Relaxed structures from a DFT study of interstitial Cu at the Cd core of the 30° Shockley partial in CdTe (F-43m)

They can include metastable forms and reference structures, such as a clean host or a free molecule. Learned potentials proposed many of the starting structures, and made any amorphous part.

The defect in the dipole's cell (Cd288CuTe288, charge +1), relaxed in r2SCAN:
577
Lattice="24.8616 -22.7179 1.0841 23.4425 22.7179 -1.3517 0 0 18.5481" pbc="T T T"
Te 14.414 10.803 -0.652
Cd 33.181 11.878 -0.664
Te 19.815 7.054 -0.489
Te 27.89 7.089 -0.456
Cd 30.542 8.068 -0.528
Te 22.481 10.843 -0.485
Te 30.521 10.89 -0.549
Cd 17.101 11.74 -0.543
Cd 25.157 11.802 -0.486
Te 17.134 14.607 -0.533
Te 25.174 14.64 -0.459
Cd 19.828 15.55 -0.465
Cd 27.853 15.614 -0.503
Cd 27.955 4.261 -0.362
Cd 22.489 7.998 -0.449
Te 19.881 18.402 -0.38
Te 27.894 18.446 -0.419
Cd 22.581 19.372 -0.367
Cd 17.447 0.37 -0.058
Cd 25.511 0.474 -0.144
Cd 33.488 0.533 -0.108
Te 20.357 -4.251 0.124
Cd 23.011 -3.31 0.055
Te 36.642 -4.21 0.224
Cd 31.098 -3.348 0.174
Te 33.926 -8.054 0.259
Te 17.766 -8.035 0.344
Cd 36.609 -7.101 0.337
Cd 15.043 -3.247 0.343
Cd 12.418 -7.073 0.615
Cd 39.354 -3.365 0.643
Te 9.739 -8.029 0.733
Te 12.399 -4.278 0.69
Cd 7.135 -3.281 0.849
Te 39.594 -0.496 0.915
Te 47.584 -0.501 0.857
Cd 44.943 0.47 0.92
Te 7.231 -0.449 0.964
Cd 4.596 0.498 1.089
Te 4.869 3.332 1.328
Cd 7.593 4.244 1.339
Cd 39.957 4.385 1.323
Te 7.654 7.102 1.445
Te 39.931 7.183 1.408
Cd 37.239 0.774 1.574
Te 13.12 3.173 1.619
Te 37.253 3.523 1.64
Cd 10.373 7.96 1.561
Cd 34.538 8.14 1.629
Te 34.534 10.946 1.645
Cd 13.074 11.775 1.649
Te 15.766 7.028 1.74
Cd 15.779 4.157 1.785
Te 31.902 7.121 1.787
Cd 18.445 7.965 1.824
Te 18.45 10.825 1.783
Te 26.507 10.866 1.831
Cd 21.132 11.77 1.833
Cd 29.175 11.838 1.774
Te 29.182 14.665 1.809
Te 21.267 3.3 1.932
Cd 31.934 4.306 1.87
Te 23.861 7.079 1.875
Cd 26.528 8.032 1.86
Te 21.159 14.62 1.855
Cd 23.844 15.58 1.864
Te 23.895 18.422 1.947
Cd 26.583 19.4 1.909
Cd 13.597 0.3 1.988
Te 29.317 3.283 1.955
Cd 23.928 4.241 1.965
Cd 29.525 0.46 2.148
Te 26.881 -0.496 2.174
Te 34.877 -0.494 2.207
Cd 21.506 0.473 2.167
Te 18.873 -0.488 2.255
Cd 24.4 -18.447 2.443
Te 24.39 -4.258 2.37
Te 32.524 -4.286 2.441
Cd 19.005 -3.31 2.449
Cd 27.055 -3.327 2.351
Te 21.711 -19.421 2.515
Te 24.47 -15.61 2.529
Cd 27.157 -14.665 2.504
Te 27.173 -11.82 2.526
Cd 29.856 -10.899 2.549
Te 21.782 -8.029 2.541
Te 29.849 -8.045 2.495
Cd 24.448 -7.091 2.484
Cd 35.203 -3.351 2.503
Cd 19.178 -14.613 2.623
Te 35.251 -11.88 2.637
Cd 21.821 -10.855 2.569
Cd 32.531 -7.153 2.569
Te 16.37 -4.285 2.627
Te 19.146 -11.798 2.666
Te 37.95 -8.06 2.661
Cd 16.42 -7.093 2.671
Cd 13.774 -10.845 2.849
Te 13.754 -8.038 2.915
Cd 40.652 -7.164 2.86
Te 40.707 -4.295 2.946
Cd 43.425 -3.367 3.026
Cd 11.122 -3.278 3.036
Cd 8.412 -7.072 3.06
Te 8.438 -4.255 3.15
Te 43.594 -0.519 3.229
Cd 40.991 0.522 3.243
Te 11.188 -0.474 3.328
Cd 8.577 0.529 3.265
Te 3.263 -0.476 3.4
Cd 0.618 0.479 3.452
Te 41.184 3.322 3.627
Te 8.948 3.341 3.665
Cd 38.593 8.126 3.74
Cd 11.719 4.166 3.867
Te 11.703 7.039 3.902
Te 35.905 7.222 3.937
Cd 35.856 4.431 3.973
Te 14.41 10.823 3.98
Cd 33.181 11.88 3.973
Te 17.214 3.277 4.146
Cd 14.401 7.942 4.052
Cd 30.542 8.069 4.108
Te 30.522 10.891 4.087
Cd 17.096 11.755 4.094
Te 17.126 14.62 4.097
Cd 27.854 15.616 4.135
Te 33.288 3.328 4.194
Cd 19.881 4.217 4.242
Te 19.82 7.065 4.155
Te 27.891 7.085 4.176
Cd 22.495 8.004 4.191
Te 22.483 10.848 4.154
Cd 25.16 11.804 4.152
Te 25.176 14.642 4.179
Cd 19.822 15.553 4.173
Te 27.894 18.448 4.219
Te 25.308 3.296 4.29
Cd 27.957 4.256 4.264
Te 19.881 18.404 4.259
Cd 22.58 19.371 4.273
Te 14.904 -0.504 4.499
Te 22.876 -0.483 4.491
Te 30.878 -0.508 4.488
Cd 25.521 0.469 4.482
Cd 33.482 0.53 4.511
Cd 17.525 0.466 4.578
Cd 28.407 -18.449 4.736
Te 28.422 -4.266 4.684
Cd 23.023 -3.311 4.684
Cd 31.091 -3.342 4.726
Te 25.708 -19.405 4.757
Cd 20.431 -18.431 4.843
Te 28.488 -15.603 4.819
Cd 25.827 -10.877 4.843
Te 25.804 -8.037 4.803
Cd 28.475 -7.109 4.804
Te 20.371 -4.261 4.764
Te 36.629 -4.214 4.843
Te 20.471 -15.606 4.933
Cd 31.188 -14.685 4.851
Cd 23.152 -14.65 4.853
Te 23.151 -11.816 4.884
Te 31.214 -11.827 4.864
Te 33.922 -8.06 4.882
Cd 20.43 -7.084 4.864
Cd 15.027 -3.282 4.945
Cd 17.804 -10.855 4.995
Cd 33.913 -10.936 4.953
Te 17.77 -8.042 4.984
Cd 36.601 -7.102 4.961
Te 15.124 -11.784 5.155
Cd 12.42 -7.081 5.252
Cd 39.339 -3.379 5.259
Te 9.738 -8.026 5.371
Te 12.395 -4.278 5.35
Cd 7.137 -3.286 5.48
Te 39.592 -0.503 5.548
Te 47.583 -0.502 5.497
Te 7.246 -0.452 5.59
Cd 44.944 0.47 5.558
Cd 4.609 0.498 5.725
Cd 12.493 0.297 5.829
Te 4.88 3.332 5.965
Cd 7.609 4.239 5.996
Cd 39.956 4.387 5.962
Te 39.931 7.184 6.046
Te 7.66 7.098 6.088
Cd 37.237 0.77 6.203
Te 13.034 3.167 6.187
Cd 10.381 7.945 6.24
Te 37.254 3.521 6.276
Cd 34.539 8.143 6.265
Te 34.535 10.948 6.281
Cd 13.067 11.782 6.282
Cd 15.745 4.065 6.441
Te 15.742 6.966 6.376
Te 31.902 7.124 6.423
Te 18.438 10.809 6.415
Cd 29.176 11.835 6.411
Te 29.18 14.661 6.446
Cd 31.933 4.308 6.503
Te 23.867 7.077 6.511
Cd 18.412 7.942 6.462
Cd 26.533 8.029 6.494
Te 26.509 10.863 6.467
Cd 21.12 11.761 6.47
Te 21.153 14.614 6.49
Cd 23.839 15.577 6.501
Cd 26.581 19.398 6.549
Te 21.278 3.297 6.574
Te 29.311 3.299 6.594
Cd 23.938 4.239 6.6
Te 23.89 18.42 6.588
Te 26.872 -0.489 6.814
Te 34.873 -0.495 6.833
Cd 21.52 0.468 6.798
Cd 29.512 0.479 6.787
Te 18.886 -0.481 6.886
Te 24.378 -4.258 7.013
Cd 27.037 -3.321 6.987
Cd 24.399 -18.446 7.081
Cd 27.155 -14.663 7.136
Te 29.847 -8.04 7.123
Cd 24.446 -7.091 7.118
Te 32.494 -4.267 7.05
Cd 35.178 -3.36 7.107
Cd 18.993 -3.308 7.067
Te 21.711 -19.421 7.153
Te 24.469 -15.61 7.165
Te 27.172 -11.818 7.16
Cd 21.822 -10.855 7.208
Cd 29.854 -10.892 7.169
Te 21.78 -8.029 7.183
Cd 32.526 -7.128 7.169
Cd 19.179 -14.614 7.262
Te 35.25 -11.889 7.28
Te 19.147 -11.799 7.307
Te 37.946 -8.057 7.294
Cd 16.421 -7.078 7.301
Te 16.36 -4.274 7.257
Cd 13.775 -10.842 7.485
Cd 40.647 -7.159 7.492
Te 13.758 -8.035 7.554
Te 40.697 -4.291 7.576
Cd 8.409 -7.074 7.701
Cd 43.417 -3.366 7.659
Cd 11.084 -3.217 7.668
Te 8.425 -4.259 7.789
Te 43.591 -0.519 7.865
Cd 8.643 0.425 7.904
Cd 40.988 0.521 7.868
Te 3.267 -0.476 8.033
Cd 0.621 0.478 8.089
Te 11.233 -0.485 8.159
Te 8.93 3.283 8.315
Te 41.183 3.32 8.264
Cd 38.593 8.128 8.378
Cd 11.702 4.026 8.527
Cd 35.856 4.434 8.604
Te 11.71 6.951 8.555
Te 35.905 7.224 8.573
Te 14.407 10.809 8.605
Cd 33.181 11.878 8.61
Cd 14.384 7.927 8.673
Cd 30.544 8.069 8.745
Te 30.522 10.891 8.725
Cd 17.093 11.749 8.724
Te 17.124 14.616 8.727
Te 17.203 3.226 8.789
Te 33.287 3.333 8.829
Te 19.817 7.053 8.783
Te 27.891 7.091 8.817
Cd 22.492 7.996 8.823
Te 22.483 10.842 8.787
Cd 25.159 11.8 8.786
Te 25.175 14.639 8.814
Cd 19.821 15.552 8.806
Cd 27.853 15.613 8.771
Te 25.308 3.299 8.932
Cd 19.854 4.2 8.868
Cd 27.955 4.263 8.906
Te 19.864 18.405 8.899
Te 27.895 18.446 8.857
Cd 22.568 19.371 8.911
Te 14.865 -0.555 8.96
Te 22.87 -0.481 9.136
Te 30.873 -0.493 9.122
Cd 25.514 0.472 9.122
Cd 33.48 0.533 9.127
Cd 17.45 0.37 9.215
Te 28.406 -4.265 9.319
Cd 23.01 -3.311 9.324
Cd 31.066 -3.328 9.32
Te 25.707 -19.406 9.393
Cd 28.407 -18.45 9.367
Te 25.801 -8.038 9.439
Cd 28.47 -7.108 9.425
Te 20.356 -4.252 9.398
Cd 20.431 -18.433 9.481
Te 28.483 -15.603 9.453
Cd 23.154 -14.651 9.49
Cd 31.179 -14.682 9.48
Te 23.154 -11.818 9.522
Te 31.206 -11.822 9.491
Cd 25.831 -10.878 9.479
Te 33.909 -8.04 9.5
Cd 20.425 -7.075 9.501
Te 36.615 -4.206 9.463
Te 20.472 -15.608 9.571
Cd 33.894 -10.911 9.562
Cd 17.803 -10.849 9.631
Te 17.766 -8.035 9.619
Cd 36.587 -7.089 9.577
Cd 15.045 -3.246 9.616
Te 15.124 -11.782 9.792
Cd 12.419 -7.072 9.889
Cd 39.324 -3.369 9.878
Te 9.74 -8.029 10.007
Te 12.401 -4.278 9.964
Cd 7.135 -3.281 10.124
Te 47.582 -0.501 10.134
Te 39.591 -0.501 10.181
Te 7.23 -0.448 10.239
Cd 44.941 0.468 10.194
Cd 4.597 0.501 10.363
Te 4.871 3.336 10.602
Cd 7.594 4.252 10.614
Cd 39.956 4.384 10.599
Te 7.655 7.113 10.719
Te 39.931 7.182 10.683
Cd 37.24 0.775 10.834
Cd 10.372 7.975 10.83
Te 13.12 3.178 10.891
Te 37.251 3.524 10.91
Cd 34.539 8.142 10.902
Te 34.534 10.948 10.919
Cd 13.09 11.763 10.918
Te 15.767 7.03 11.008
Te 18.45 10.827 11.047
Cd 29.176 11.837 11.048
Cd 15.78 4.159 11.056
Cd 31.934 4.309 11.139
Te 23.863 7.078 11.149
Te 31.903 7.124 11.062
Cd 18.447 7.966 11.094
Cd 26.529 8.031 11.134
Te 26.508 10.865 11.104
Cd 21.133 11.77 11.103
Te 21.158 14.62 11.123
Te 29.183 14.664 11.083
Cd 23.844 15.579 11.135
Te 21.268 3.299 11.206
Te 29.312 3.302 11.235
Cd 23.93 4.24 11.237
Te 23.892 18.421 11.219
Cd 26.58 19.401 11.182
Cd 13.597 0.303 11.26
Cd 21.508 0.472 11.44
Cd 29.509 0.482 11.423
Te 18.875 -0.488 11.529
Te 26.872 -0.487 11.453
Te 34.87 -0.485 11.463
Te 24.377 -4.258 11.65
Cd 27.034 -3.318 11.625
Cd 24.4 -18.447 11.718
Te 32.462 -4.251 11.663
Cd 19.007 -3.31 11.724
Cd 35.136 -3.345 11.692
Te 21.711 -19.423 11.792
Te 24.47 -15.61 11.804
Cd 27.157 -14.664 11.775
Te 27.175 -11.818 11.799
Cd 21.821 -10.856 11.842
Cd 29.856 -10.892 11.796
Te 21.78 -8.029 11.816
Te 29.835 -8.039 11.756
Cd 24.446 -7.091 11.753
Cd 32.496 -7.103 11.759
Cd 19.178 -14.613 11.897
Te 35.25 -11.852 11.894
Te 19.146 -11.799 11.941
Te 37.955 -8.068 11.901
Cd 16.421 -7.092 11.945
Te 16.372 -4.284 11.901
Cd 13.774 -10.844 12.123
Cd 40.66 -7.168 12.129
Te 13.755 -8.037 12.19
Te 40.66 -4.295 12.212
Cd 8.413 -7.072 12.334
Cd 43.396 -3.37 12.301
Cd 11.123 -3.277 12.309
Te 8.44 -4.255 12.423
Te 43.586 -0.523 12.503
Cd 8.578 0.532 12.538
Cd 40.983 0.515 12.508
Te 11.188 -0.472 12.599
Te 3.262 -0.474 12.674
Cd 0.618 0.481 12.727
Te 8.948 3.346 12.938
Te 41.179 3.314 12.903
Cd 38.593 8.127 13.014
Cd 11.718 4.171 13.138
Cd 35.858 4.433 13.241
Te 11.702 7.047 13.171
Te 35.905 7.223 13.211
Te 14.419 10.818 13.25
Cd 33.182 11.881 13.247
Cd 14.405 7.933 13.324
Te 17.214 3.278 13.419
Te 19.82 7.066 13.427
Cd 30.543 8.069 13.383
Te 22.483 10.848 13.426
Te 30.522 10.891 13.362
Cd 17.107 11.749 13.364
Cd 25.16 11.804 13.425
Te 17.132 14.616 13.364
Cd 19.831 15.552 13.444
Cd 27.854 15.616 13.408
Te 33.288 3.333 13.468
Cd 19.881 4.217 13.514
Cd 27.954 4.262 13.546
Te 27.89 7.09 13.455
Cd 22.496 8.004 13.464
Te 25.176 14.642 13.451
Te 19.872 18.404 13.525
Te 27.895 18.448 13.49
Cd 22.575 19.372 13.543
Te 25.306 3.301 13.568
Te 14.903 -0.503 13.771
Te 22.873 -0.481 13.77
Te 30.871 -0.493 13.763
Cd 25.515 0.475 13.759
Cd 33.475 0.534 13.754
Cd 31.063 -3.322 13.95
Cd 17.525 0.466 13.851
Te 25.711 -19.402 14.031
Cd 28.41 -18.443 14.009
Te 20.37 -4.261 14.042
Te 28.409 -4.261 13.961
Cd 23.02 -3.31 13.966
Cd 20.427 -18.434 14.117
Te 28.492 -15.595 14.093
Cd 23.151 -14.651 14.126
Cd 31.19 -14.674 14.124
Te 31.208 -11.801 14.137
Cd 25.828 -10.877 14.115
Te 25.8 -8.036 14.077
Te 33.896 -8.007 14.129
Cd 20.431 -7.084 14.139
Cd 28.465 -7.101 14.059
Te 36.553 -4.236 14.086
Te 20.469 -15.608 14.208
Te 23.152 -11.817 14.158
Cd 36.694 -7.198 14.235
Cd 15.027 -3.281 14.219
Cd 33.932 -11.066 14.253
Cd 17.804 -10.855 14.268
Te 17.771 -8.041 14.259
Te 15.124 -11.784 14.429
Cd 12.42 -7.08 14.526
Te 9.739 -8.025 14.645
Te 12.395 -4.277 14.624
Cd 39.389 -3.395 14.568
Cd 7.138 -3.286 14.752
Te 39.578 -0.519 14.82
Te 47.58 -0.501 14.77
Cd 44.94 0.469 14.83
Te 7.246 -0.451 14.862
Cu 34.435 -5.585 14.966
Cd 4.61 0.501 14.997
Cd 12.492 0.298 15.099
Te 4.88 3.335 15.238
Cd 39.958 4.388 15.236
Cd 7.609 4.244 15.269
Te 39.931 7.185 15.32
Te 7.659 7.106 15.361
Cd 37.241 0.779 15.479
Te 13.034 3.167 15.457
Te 37.252 3.525 15.55
Cd 10.386 7.93 15.519
Cd 34.538 8.141 15.539
Te 34.534 10.947 15.556
Cd 13.1 11.758 15.566
Cd 15.745 4.063 15.715
Te 15.743 6.965 15.651
Te 31.902 7.122 15.699
Cd 18.413 7.94 15.735
Te 18.44 10.807 15.689
Te 26.507 10.865 15.742
Cd 21.123 11.76 15.743
Cd 29.175 11.835 15.686
Te 29.179 14.662 15.72
Te 21.275 3.299 15.849
Cd 31.932 4.306 15.78
Te 23.865 7.079 15.787
Cd 26.531 8.032 15.772
Te 21.155 14.613 15.763
Cd 23.841 15.577 15.774
Cd 26.583 19.399 15.819
Te 29.312 3.296 15.874
Cd 23.934 4.242 15.878
Te 23.893 18.42 15.854
Te 26.87 -0.486 16.094
Te 34.865 -0.47 16.108
Cd 21.517 0.47 16.075
Cd 29.508 0.476 16.069
Te 18.884 -0.48 16.162
Te 24.383 -4.256 16.293
Te 32.53 -4.271 16.279
Cd 18.991 -3.307 16.344
Cd 27.04 -3.313 16.271
Te 21.71 -19.422 16.426
Cd 24.398 -18.446 16.354
Te 24.469 -15.609 16.439
Cd 27.155 -14.664 16.413
Te 27.172 -11.817 16.435
Te 29.824 -8.041 16.395
Cd 24.448 -7.09 16.395
Cd 19.179 -14.613 16.536
Cd 21.823 -10.855 16.482
Cd 29.853 -10.899 16.465
Te 21.782 -8.028 16.458
Cd 32.488 -7.193 16.531
Te 16.358 -4.274 16.532
Cd 35.252 -3.266 16.475
Te 35.27 -11.891 16.586
Te 19.148 -11.799 16.58
Te 37.968 -8.075 16.597
Cd 16.421 -7.078 16.575
Cd 13.774 -10.842 16.759
Te 13.757 -8.035 16.828
Cd 40.679 -7.181 16.775
Te 40.706 -4.311 16.878
Cd 43.43 -3.367 16.935
Cd 11.084 -3.217 16.941
Cd 8.408 -7.074 16.974
Te 8.424 -4.259 17.062
Te 43.588 -0.52 17.139
Cd 40.984 0.516 17.146
Cd 8.642 0.425 17.177
Te 3.267 -0.476 17.304
Te 11.232 -0.484 17.43
Cd 0.621 0.479 17.36
Te 41.182 3.316 17.536
Te 8.929 3.281 17.585
Cd 38.592 8.127 17.652
Cd 11.704 4.016 17.801
Te 11.713 6.94 17.831
Te 35.904 7.221 17.848
Cd 35.856 4.43 17.885
Cd 14.386 7.92 17.951
Te 17.201 3.226 18.063
Te 33.287 3.326 18.106
Cd 19.851 4.202 18.144
Te 14.862 -0.556 18.234
Te 25.307 3.299 18.207
Te 22.868 -0.481 18.411
Te 30.893 -0.53 18.387
Cd 28.407 -18.45 18.642
Te 28.441 -4.275 18.585
Te 25.708 -19.405 18.666
Te 28.483 -15.603 18.728
Te 25.804 -8.038 18.715
Cd 28.475 -7.12 18.729
Cd 20.429 -18.434 18.753
Te 20.471 -15.608 18.845
Cd 23.153 -14.652 18.765
Cd 31.18 -14.684 18.76
Te 23.153 -11.818 18.796
Te 31.207 -11.823 18.779
Cd 25.83 -10.879 18.757
Cd 20.426 -7.075 18.776
Cd 33.898 -10.93 18.878
Cd 17.802 -10.849 18.905
Te 15.123 -11.783 19.066
